Simulation summary

In2TeSeH2 (No. 187) by MS2 -> computed band gap 0.00 eV
SnGe4C7 (No. 156) by HISS -> computed band gap 0.00 eV
Hf4RhCd (No. 123) by SG4 -> computed band gap 0.00 eV
MnNi (P-6m2) by hybrid DFT (HSE06) (remark: not the ground state; doubtful) -> computed band gap 0.00 eV; vs expt.: MnNi (L1_0, P4/mmm): band gap 0 eV (a metal, no gap)